compound  theory  reactant Zr-I distance to the leaving group [angstrom]  Σ(Wiberg-Mayer bond orders) to the leaving ligand  compliance-based force constant of the bond that breaks [N/m]  net charge on the dissociating ligand in the undissociated reactant from Bader analysis [e]  D_e to unrelaxed fragments [kJ mol⁻¹]
gas-phase reaction ZrCp2I2 → ZrCp2I + I  PBE0-D3(BJ)  2.815  0.89  112  -0.59  354
gas-phase reaction ZrI(NMe2)3 → Zr(NMe2)3 + I  PBE0-D3(BJ)  2.801  0.80  123  -0.68  437
gas-phase reaction ZrI4 → ZrI3 + I  PBE0-D3(BJ)  2.676  1.17  172  -0.49  379
gas-phase reaction ZrCpI3 → ZrCpI2 + I  PBE0-D3(BJ)  2.725  1.06  147  -0.55  372